{"formula": "reaction Ti(N(CH3)2)* → Ti(CH3NCH2)* + H* on Si-terminated C54-TiSi2(111)", "xc": "harmonic transition-state theory on optB88-vdW//rev-vdW-DF2", "remark": "the same calculation in rev-vdW-DF2 missed its lab check on barriers; the barrier may be too low, as DFT didn't follow the whole path", "log10 k_fwd (s⁻¹) at 200 °C": 2.1, "log10 k_fwd (s⁻¹) at 300 °C": 3.9, "log10 k_fwd (s⁻¹) at 400 °C": 5.2, "log10 of the reverse rate constant in s⁻¹ at 300 °C, per site at unit coverages": 8.3}
{"formula": "Ti adatom on bare MgO(100)", "case": "unreacted with the surface", "xc": "r2SCAN+rVV10", "remark": "this method missed its lab check", "binding energy relative to the free atom (positive = bound) [eV]": 1.53}
{"formula": "the gas-phase reaction Al(N(CH3)2)2(EtCp) → Al(N(CH3)2)(EtCp) + N(CH3)2", "xc": "a collision-limit estimate on CCSD(T)//PBE0-D3(BJ) with Lindemann falloff", "remark": "not checked against measurements", "log10 of an upper bound on the rate constant in s⁻¹ at 300 °C, in 100 Pa of N2": -12.0}
{"formula": "amorphous In-Ga oxide (In:Ga = 1:2)", "case": "O atom (bonded to 1 In and 2 Ga; 3.94 Å from the defect) at an O vacancy holding one H (charge +1; as H on metal; the missing O was bonded to 4 Ga; nearest metals Ga at 1.8 Å, Ga at 2.0 Å, Ga at 2.2 Å, Ga at 2.2 Å and Ga at 3.3 Å)", "xc": "r²SCAN", "remark": "not checked against measurements; a learned potential made the glass; without the cell's charged background, about 0.2 eV higher per unit of positive charge; with the core hole its sign may differ", "initial-state O 1s core-level binding energy shift relative to the O average in the defect-free film [eV]": 0.40, "defect-induced initial-state shift in the O 1s binding energy of the same atom [eV]": 0.56}
{"formula": "5-layer stack of MoS2 in AbA CaC BcB CaC AcA stacking", "case": "sites lettered from the bottom, anions in capitals", "xc": "r2SCAN+rVV10", "remark": "not checked against measurements", "E_C(K) − E_vac,top [eV]": -4.444, "proportion of the conduction-band-edge state localised in layer 1 from the bottom [%]": 0.00, "proportion of the conduction-band-edge state localised in layer 2 from the bottom [%]": 0.00, "proportion of the conduction-band-edge state localised in layer 3 from the bottom [%]": 100, "proportion of the conduction-band-edge state localised in layer 4 from the bottom [%]": 0.00, "proportion of the conduction-band-edge state localised in layer 5 from the bottom [%]": 0.00}
{"formula": "ZnO(10-10) (wurtzite, P6_3mc, bare surface)", "case": "reaction Zn* + HCOOH(g) → Zn(HCOO)* + H* (on O) at a top Zn atom (originally bonded to 3 O), 1.34 nm² cell", "xc": "HSE06-D3(BJ)//r2SCAN+rVV10", "remark": "not checked against measurements", "reaction energy of ligand uptake [eV]": -2.33}
{"formula": "wurtzite AlN with Mg on 25% of the cation sites and Ge on 25% of the cation sites", "case": "stress-free, one quasi-random Al24Mg12Ge12N48 cell", "xc": "HSE06", "remark": "the same calculation in r2SCAN+rVV10 missed its lab check", "ε_∞ perpendicular to c": 4.41, "ε_∞ parallel to c": 4.56}
{"formula": "amorphous InGaZnO4", "case": "hydroxyl's O at interstitial H (charge +1)", "xc": "r2SCAN with half a core hole", "remark": "such values missed their lab check; a learned potential made the glass; some sites aren't minima in HSE06; some sites include a lasting rearrangement of the glass", "1σ dispersion of the change in X-ray absorption centroid position at the oxygen K edge over 61 sites [eV]": 0.21, "O K-edge absorption centroid shift relative to the same atom without the defect, averaged over the 4 sites coordinated by 1 Ga and 1 Zn [eV]": 1.23, "O K-edge absorption centroid shift relative to the same atom without the defect, averaged over the 7 sites coordinated by 1 Ga and 2 Zn [eV]": 1.26, "O K-edge absorption centroid shift relative to the same atom without the defect, averaged over the 6 sites coordinated by 2 In and 1 Ga [eV]": 1.37, "O K-edge absorption centroid shift relative to the same atom without the defect, averaged over the 4 sites coordinated by 2 In and 1 Zn [eV]": 1.36, "shift of the centroid of the O K-edge absorption (relative to the same atom without the defect, mean over the 3 sites where it's bonded to 3 In) [eV]": 1.41}
{"formula": "OH-terminated amorphous SiO2 (4.1 OH nm⁻²)", "case": "reaction O-H* + Ru(tmm)(CO)3 → O-Ru(CO)3(tmm·H)* (Ru(tmm)(CO)3 = tricarbonyl(trimethylenemethane)ruthenium) at a full inhibitor layer of 2,2,6,6-tetramethyl-3,5-heptanedione (enol) (bound by Hthd + OH* → C11H19O2* + H2O; 1.4 per nm²), less one molecule per cell,, 1.45 nm² cell, gas at 10 Pa", "xc": "transition-state theory on r2SCAN+rVV10", "remark": "not checked against measurements; one patch of a glass that a learned potential made; the slab has a lower form; with estimated vibrations", "Arrhenius activation energy of the reaction from the adsorbed state at 250 °C [eV]": 1.01, "log10(A / s⁻¹) for the reaction from the adsorbed state at 250 °C": 12.1, "log10 of the first-order rate constant for reaction of the adsorbed species, in s⁻¹, at 250 °C": 2.4, "log10 of the rate constant of the reverse reaction in s⁻¹ at 250 °C": 2.1, "log₁₀ of the forward reaction rate per surface site (s⁻¹) at 250 °C, back reaction ignored": -4.2}
{"formula": "In-Ga-Zn oxide (amorphous, 5:1:6 metal atomic ratio)", "case": "O atom (bonded to 1 In, 1 Ga and 1 Zn; 3.04 Å from the defect) at interstitial H (charge +1; as a hydroxyl; nearest metals Zn at 2.6 Å, In at 2.7 Å, In at 2.7 Å, In at 2.9 Å and Zn at 2.9 Å)", "xc": "HSE06 on r2SCAN geometries", "remark": "such values missed their lab check; a learned potential made the glass", "¹⁷O NMR quadrupolar coupling parameter C_Q [MHz]": 5.22}
{"formula": "gaseous Si(CH2SiMe3)F3", "case": "name: trifluoro(trimethylsilylmethyl)silane", "xc": "binary-encounter-Bethe (BEB) theory on Hartree-Fock orbitals with an ωB97M-V threshold", "remark": "not checked against measurements", "peak value of the total electron ionisation cross-section Q_ion [Å²]": 18.5, "E(σ_max) for electron-impact ionization [eV]": 83}
{"formula": "Si on Hf's site in free-standing monolayer 1T-HfS2", "xc": "r2SCAN+rVV10+SOC", "remark": "one charge is never the lowest in HSE06 (negative U); such values missed their lab check", "(1+/2+) double donor level above the valence band [eV]": -0.04, "(1+/2+) double donor level below the conduction band [eV]": 1.61, "absolute (+2/+1) transition level (vacuum level = 0) [eV]": -6.68, "(0/1+) donor level above the valence band [eV]": -0.51, "(0/1+) donor level below the conduction band [eV]": 2.07, "absolute (+1/0) transition level (vacuum level = 0) [eV]": -7.15}
{"formula": "Si(001)-(2×1) surface terminated with hydrogen except at the reaction site", "case": "band of the Si-H stretch of SiH bonded to two Si (one mode per cell) at the reacting site after the step Cl* + H* → HCl(g) (with both atoms from the first of two neighbouring top atoms that aren't dimerised (SiH-Cl and SiH-H); each site atom also has an outer H), 2.4 nm² cell", "xc": "r2SCAN+rVV10", "remark": "not checked against measurements; this method's intensities are noisy on Si and Ge, and weak ones by twofold or more; the product may have lower forms", "IR intensity per cell with the field normal to the surface [km/mol]": 14}
{"formula": "rutile TiO2/SnO2 (001) superlattice", "case": "3 and 1 cation planes in turn, stress-free, space group Imma, the ideal rutile cell's axes a ≤ b", "xc": "LDA", "remark": "not checked against measurements", "unit-cell edge length a [Å]": 4.604, "b-axis length [Å]": 4.604, "c-axis lattice constant [Å]": 2.990, "volume per formula unit [Å3]": 31.69, "max(abs(α − 90°), abs(β − 90°), abs(γ − 90°)) [deg]": 0.3}
{"formula": "the reaction CH2N* → CH2* + N* on Si-terminated CoSi2(111)", "xc": "rev-vdW-DF2", "remark": "not checked against measurements; the surface itself rearranges", "reaction energy with each species adsorbed separately [eV]": 0.74}
{"formula": "GaN (000-1) surface, 2×2, Ga adatoms, otherwise adsorbate-free", "case": "neutral C atom on N's site, 1.05 nm² cell", "xc": "r2SCAN+rVV10", "remark": "this method missed its lab check; the polar slab has an unscreened field", "segregation energy from the fifth atomic layer to the top atomic layer (a site that bears an adatom) (negative if favourable) [eV]": -0.78, "segregation energy from the fifth atomic layer to the top atomic layer (a threefold site) (negative if favourable) [eV]": -0.62, "fifth-to-third atomic layer segregation energy ΔE_seg (negative when energetically favored) [eV]": -0.32}
{"formula": "porous organosilicate glass (SiCOH) with a CH3:Si ratio of 2:3 (Si27C18O45H54 model)", "case": "reaction Si-O + HBr → Si-Br + H-O of one molecule with one Si-O bond, at one 1.64 Å bond picked for a low transition state, with the attacked Si bonded to 3 O and 1 C, and the leaving O to 2 Si at an angle of 133° to the bond", "xc": "r2SCAN+rVV10", "remark": "not checked against measurements; the glass is a bond-switching model", "pre-reactive complex energy relative to the separated reactants (free molecule and empty glass) [eV]": -0.41}
{"formula": "Os (osmium)", "sg": "P6_3/mmc", "case": "freestanding 0.86-nm-thick (0001)-oriented thin film, 4 atomic layers", "xc": "PBEsol on rescaled r2SCAN geometries", "N(E_F) [states/(eV atom)]": 0.737}
{"formula": "pristine Ru(0001)", "case": "MoCl5 adsorbed on a full inhibitor layer of aniline (bound by aniline → C6H6N* + ½ H2; 1.9 per nm²), 1.57 nm² cell", "xc": "optB88-vdW//r2SCAN+rVV10", "remark": "not checked against measurements; the inhibitors move aside, over an unknown barrier", "non-dissociative adsorption energy (negative if bound) [eV]": -4.08}
{"formula": "MoCl5 adsorbed on bare RuAl(110)", "case": "coverage 1.00 per nm², reacted: split into MoCl4 (on Al and Ru) and Cl (on Al and Ru), 1 Mo-Cl bond opened", "xc": "vdW-DF2", "remark": "the same calculation in r2SCAN+rVV10 missed its lab check; other products may be lower", "reactive adsorption energy relative to the gas-phase molecule (negative = exothermic) [eV]": -3.97}
{"formula": "hydroxylated monoclinic ZrO2(-111) with 4.5 bridging OH nm⁻²", "case": "bis(ethylcyclopentadienyl)ruthenium adsorbed on a full inhibitor layer of 3-hexyne (bound by hexyne + H* → C6H11*; 3.0 per nm²), less one molecule per cell,, 1.33 nm² cell, gas at 10 Pa", "xc": "transition-state theory on HSE06-D3(BJ)//r2SCAN+rVV10", "remark": "not checked against measurements; the reference layer relaxed to a lower form; with estimated vibrations", "base-10 logarithm of the equilibrium fractional coverage of the intact adsorbate at 250 °C, without reactions": -7.4}
{"formula": "aqueous conversion of [Cu(NH3)(H2O)2]⁺ (distorted T-shaped, singlet) to [Cu(NH3)(H2O)3]⁺ (tetrahedral, singlet)", "case": "balanced by liquid water", "xc": "r2SCAN-D4/SMD//B3LYP-D4 with no outer waters", "remark": "not checked against measurements", "Gibbs energy change under standard-state conditions at 25 °C [kJ mol⁻¹]": 10.8}
{"formula": "In-Ga-Zn oxide (amorphous, 2:1:3 metal atomic ratio)", "case": "In atom (bonded to 5 O at 2.05 to 2.35 Å) (the higher in coupling of 2 such), defect-free, quenched sample 2", "xc": "HSE06 on r2SCAN geometries", "remark": "such values missed their lab check, which had only other elements; a learned potential made the glass", "¹¹⁵In quadrupolar coupling constant C_Q [MHz]": 296}
{"formula": "the reaction Rh(acac)(CO)2* → Rh(CO)2* + acac* on Rh(111) precovered with 5.7 NH per nm²", "case": "1.57 nm² cell, acac: acetylacetonate", "xc": "optB88-vdW//rev-vdW-DF2", "remark": "the same calculation in rev-vdW-DF2 missed its lab check on clean surfaces' barriers; DFT didn't follow the whole path", "forward activation barrier from the adsorbed reactant [eV]": 1.80, "E_TS relative to the gas-phase reactant [eV]": -0.72, "ΔΔE_TS (covered − clean, each vs. gas phase) [eV]": 1.56}
{"formula": "In-Ga-Zn oxide (amorphous, 1:3:2 metal atomic ratio)", "case": "Ga atom (neighbours O at 1.87, 1.88, 1.90 and 1.90 Å; nearest metal Zn at 2.89 Å; 4.84 Å from the defect) at an O vacancy holding one H (charge 0; as H on metal; the missing O was bonded to 3 Ga; nearest metals Ga at 1.9 Å, Ga at 1.9 Å, Ga at 2.0 Å, Ga at 3.3 Å and Ga at 3.3 Å)", "xc": "HSE06 on r2SCAN geometries", "remark": "a learned potential made the glass; it may ionize in a larger cell; this form is never the stable one in HSE06", "s-orbital spin population in the atom's PAW sphere [electrons]": 0.006, "on-site p spin magnetisation within the PAW radius [electrons]": 0.005, "atomic d spin population ρ_d within the PAW radius [electrons]": 0.002}
{"formula": "IrAl3", "sg": "P6_3/mmc", "case": "native iridium interstitial (Ir_{i})", "xc": "r²SCAN", "remark": "not checked against measurements; a lower path may exist; may depend on the cell's size; may not be converged with the cell's size; the crystal distorts easily, so it may depend on the cell; an unusually large prefactor, for which the harmonic approximation is untested", "Vineyard attempt frequency along c [THz]": 4900}
{"formula": "gas-phase ion-pair process e⁻ + HfF2(NH2) → HfF2⁺ + NH2⁻ + e⁻", "xc": "B2GP-PLYP-D3(BJ)//ωB97X-D3(BJ)", "remark": "not checked against measurements", "thermodynamic threshold (T = 0 K) [eV]": 11.45}
{"formula": "Ni(C2H4)Cl adsorbed on the Al/Ni-terminated NiAl(110) surface", "xc": "rev-vdW-DF2", "Ni-Cl bond length of the adsorbed species [Å]": 2.28}
{"formula": "aqueous [VOCl(OH)3]²⁻", "case": "trigonal bipyramidal, doublet", "xc": "ωB97M-V/SMD//B3LYP-D4 with 12 explicit outer waters", "Σq_IAO(outer H2O) [e]": -0.59}
{"formula": "ReY3B7", "sg": "Cmcm", "case": "r2SCAN structure, axes a < c < b", "xc": "PBEsol", "v_F (Fermi-surface average) [×10⁵ m/s]": 2.37}
{"formula": "gaseous TaOF2", "case": "name: difluorooxotantalum", "xc": "B2GP-PLYP-D3(BJ)//ωB97X-D3(BJ)", "remark": "not checked against measurements", "VIE [eV]": 9.44, "adiabatic ionization energy [eV]": 8.93, "electron affinity (vertical) [eV]": 1.76, "AEA [eV]": 1.80, "first VDE of the corresponding monoanion [eV]": 1.86}
{"formula": "the gas-phase dissociation BMe2(OH2) → BMe(OH2) + CH3", "xc": "CCSD(T)//ωB97X-D3(BJ)", "remark": "not checked against measurements; a ligand is only loosely held, with no true bond", "dissociation energy at 0 K [eV]": 3.07}